Computed values

formula, symmetry, system, method, remark, result
a free-standing (001) film of 6 cation layers cut from monoclinic (P21/c) Hf0.5Zr0.5O2, -, "Hf and Zr in alternate planes, with 2 HF taken up on each face per 27 Å² cell", r2SCAN+rVV10, not checked against measurements; sensitive to the arrangement of H; the k-mesh can miss a band edge, ionisation energy (face with the higher vacuum level) 8.06 eV; ionisation energy (face with the lower vacuum level) 6.82 eV; electron affinity (face with the higher vacuum level) 3.64 eV; electron affinity (face with the lower vacuum level) 2.39 eV; theoretical band gap (counting any surface states) 4.42 eV
"single W atom on free-standing graphene with a mono-H-terminated divacancy (4 rim atoms, one H each)", -, at the transition state for passing through, r2SCAN+rVV10, -, deformation energy of the sheet 1.54 eV
zinc-blende SiGe, F-43m, "Ge vacancy (V_{Ge}), an ordered alloy, charge -3, spin 1/2, about C2v symmetry, nucleus: Si with 4 Ge at 2.41 to 2.46 Å, 4.39 Å from the atom with the most spin, mean of 2 alike", r2SCAN on HSE06 geometries, "a lower, rearranged state exists; the state is in doubt", net spin on the atom (in its Voronoi cell) 0.045 electrons
clean Cu(111) surface, -, "surface Cu atom (bonded to 9 Cu, and to O of the adsorbate; 0.1 Å above the adsorbate-free surface's top heavy atom) beside intact adsorbed acetylacetone (enol), coverage 1.14 per nm²", r2SCAN ΔSCF on r2SCAN+rVV10 geometries, "its lab check passed, but had no case like this", "core-level Cu 2p3/2 binding energy (from the Fermi level, calibrated to one measured line) 932.46 eV; core-level Cu 2p3/2 binding-energy shift (relative to the substrate's own line) -0.34 eV; initial-state part of the Cu 2p3/2 shift (relative to the substrate's own line) -0.40 eV; final-state (screening) part of the Cu 2p3/2 shift (relative to the substrate's own line) 0.06 eV"
fragmentation of CoO into cobalt and oxygen atoms in the vapor phase, -, -, CCSD(T)//ωB97X-D3(BJ), not checked against measurements; some of this molecule's thresholds have a large triples correction, bond dissociation energy at 0 K 4.49 eV
clean silicon (001) 2×1 surface with one tin atom in the nearest like top-layer site not bonded to the site, -, "reaction SiH3CH3(g) → SiH2CH3* + H* (dissociative adsorption) at the two atoms of one dimer (bare Si and bare Si), 2.36 nm² cell", r2SCAN+rVV10, -, Si-Si distance at the transition state (a bond that the reaction forms) 2.80 Å; H-Si distance at the transition state (a bond that the reaction forms) 1.60 Å; Si-H distance at the transition state (a bond that the reaction breaks) 1.74 Å; lower bound on the transition state's imaginary frequency 144 cm-1
the gas-phase dissociative ionization e⁻ + MoO2(OMe) → MoO(OMe)⁺ + O + 2 e⁻, -, -, r2SCAN-D4//ωB97X-D3(BJ), not checked against measurements, thermochemical threshold energy at 0 K 14.29 eV
amorphous Ga2O3, -, "O atom (bonded to 3 Ga; 3.26 Å from the defect) at an O vacancy (charge 0; the missing O was bonded to 3 Ga; nearest metals Ga at 1.1 Å, Ga at 1.7 Å, Ga at 2.6 Å, Ga at 3.1 Å and Ga at 3.5 Å)", r2SCAN, not checked against measurements; a learned potential made the glass; with the core hole its sign may differ, initial-state O 1s binding-energy shift (relative to its element's mean in the defect-free film) 0.13 eV; initial-state O 1s binding-energy shift (relative to the same atom without the defect) -0.12 eV
free-standing θ-Al2O3(100) slab (C2/m) with 5 cation layers, -, "indexed on a 11.8 × 2.9 × 5.6 Å cell, bare", HSE06 on r2SCAN+rVV10 geometries, not checked against measurements; the k-mesh can miss a band edge, "electron affinity (from the bulk band edge, face with the higher vacuum level) 3.87 eV; electron affinity (from the bulk band edge, face with the lower vacuum level) 1.20 eV"
Ti substituting for Ta in amorphous Ta75Si25, -, mean over sites, PBEsol on r2SCAN geometries, not checked against measurements; a learned potential made the glass; sites were chosen for an easy hop of the host's atom, binding energy to a neighbouring Ta vacancy (positive if they attract) 0.03 eV; barrier to hop into a neighbouring Ta vacancy 0.30 eV; activation energy of the vacancy hop relative to Ta's own (barrier difference less binding) -0.16 eV
Ir, Fm-3m, "interstitial-substitutional H-O pair, with O replacing Ir and displaced from the ideal lattice site,, 108-site supercell, 4.22 Å apart, sharing no host neighbours, H beside 6 Ir, O beside 3 Ir", r2SCAN, -, displacement of O off the lattice site 1.11 Å
gas-phase reaction PBr3 + NH3 → PBr2(NH2) + HBr, -, -, PBE0-D3(BJ), not checked against measurements; the barrier from the reactants' complex may be much higher, "activation enthalpy at 298 K (one step, from separated reactants) 18.1 kJ/mol; activation entropy at 298 K and 1 bar (one step, from separated reactants) -144 J/(mol K)"
β-Si3N4(0001) with 6.0 NH2 and 6.0 NH per nm², -, "band of the antisymmetric N-H stretch of weakly hydrogen-bonded NH2 bonded to Si (7 modes per cell) at the reacting site before the step N-H* + MoF6 → N-MoF5* + HF, 1.5 nm² cell", PBEsol, -, mean length of the stretching bonds 1.023 Å
clean Al(111) surface, -, "Al atom (bonded to 2 C and Cl) of intact adsorbed AlMe2Cl, coverage 0.91 per nm²", r2SCAN ΔSCF on r2SCAN+rVV10 geometries, "its lab check passed, but had no case like this", "core-level Al 2p3/2 binding energy (from the Fermi level, calibrated to one measured line) 72.94 eV; core-level Al 2p3/2 binding-energy shift (relative to the substrate's own line) 0.29 eV; initial-state part of the Al 2p3/2 shift (relative to the substrate's own line) -0.48 eV; final-state (screening) part of the Al 2p3/2 shift (relative to the substrate's own line) 0.77 eV"
gas-phase reaction ZnCl → Zn + Cl, -, -, ωB97M-V//PBE0-D3(BJ), -, bond dissociation enthalpy at 298 K 210.5 kJ/mol; Gibbs energy of reaction at 298 K and 1 bar 186 kJ/mol; Gibbs energy of reaction at 500 K and 1 bar 169 kJ/mol; Gibbs energy of reaction at 700 K and 1 bar 152 kJ/mol
gas-phase fragmentation of CH2=CHCN into CH2CCN and atomic hydrogen, -, parent molecule: acrylonitrile, r2SCAN-D4//ωB97X-D3(BJ), not checked against measurements, bond dissociation energy at 0 K 4.12 eV